Computed values

YMnSn2 in Pbam; DFT-r2SCAN; shear modulus: 43 GPa; Young's modulus: 106 GPa
Ca₇N₉NbSi₂ in P1̄; DFT-r2SCAN; shear modulus: 59 GPa; Young's modulus: 147 GPa
Ba₄Ce₂O₇ in Cmce; DFT-r2SCAN; shear modulus: 22 GPa; Young's modulus: 58 GPa
α-O₄Sr₂V in I4/mmm; DFT-r2SCAN; shear modulus: 79 GPa; Young's modulus: 201 GPa
Sc3IrO7 in Pm; DFT-r2SCAN; shear modulus: 76 GPa; Young's modulus: 198 GPa
Ba₅Nb₂O₁₁ in C2/c; r²SCAN+rVV10; shear modulus: 42 GPa; Young's modulus: 109 GPa
CHf₂Sb in P6₃/mmc; DFT-r2SCAN; shear modulus: 62 GPa; Young's modulus: 165 GPa
RbCuTe3 in P21/c; DFT-r2SCAN; shear modulus: 7 GPa; Young's modulus: 18 GPa
MgNi₂Si₂ in I4/mmm; DFT-r2SCAN; shear modulus: 31 GPa; Young's modulus: 85 GPa
ordered Mg₀.₅Hg₀.₂₅Cd₀.₂₅Se in I4̄; r²SCAN+rVV10; shear modulus: 15 GPa; Young's modulus: 42 GPa
CsMgTl₁₁ in C2/m; r²SCAN+rVV10; shear modulus: 9 GPa; Young's modulus: 24 GPa
C₁₆HfNb₇Zr₈ in P1̄; DFT-r2SCAN; shear modulus: 197 GPa; Young's modulus: 475 GPa
Cd2ScSbO6 in P21/c; DFT-r2SCAN; shear modulus: 85 GPa; Young's modulus: 220 GPa
CdEu₃O in Pm3̄m; DFT-r2SCAN; shear modulus: 27 GPa; Young's modulus: 67 GPa
CuS₃₂Ti₁₅ in Cm; DFT-r2SCAN; shear modulus: 30 GPa; Young's modulus: 75 GPa
SbTe₄Y₅ in I4/mmm; r²SCAN+rVV10; shear modulus: 28 GPa; Young's modulus: 74 GPa
O₉Ra₃Sc₄ in R3̄m; DFT-r2SCAN; shear modulus: 63 GPa; Young's modulus: 164 GPa
Ni2PtSi4 in R-3m; DFT-r2SCAN; shear modulus: 74 GPa; Young's modulus: 195 GPa
Sb8Te3 in R-3m; DFT-r2SCAN; shear modulus: 18 GPa; Young's modulus: 45 GPa
Hf₂PdSb₃ in P4̄m2; DFT-r2SCAN; shear modulus: 39 GPa; Young's modulus: 105 GPa
Bi₆Ca₄Rh₇ in Im3̄m; DFT-r2SCAN; shear modulus: 53 GPa; Young's modulus: 134 GPa
CaIrGa3 in Pm-3m; DFT-r2SCAN; shear modulus: 61 GPa; Young's modulus: 153 GPa
D022 VNi3 in I4/mmm; DFT-r2SCAN; shear modulus: 110 GPa; Young's modulus: 287 GPa
OsPSc in P6̄2m; DFT-r2SCAN; shear modulus: 118 GPa; Young's modulus: 298 GPa